Calculated properties

Within DFT (PBEsol), Li3Ba2TaN4 in C2/c is found to have a hole mass (harmonic mean over directions) of 1.713 m_e. LiAuBr2 in R-3m was studied in DFT-LDA, where its hole mass (harmonic mean over directions) equals 1.174 m_e.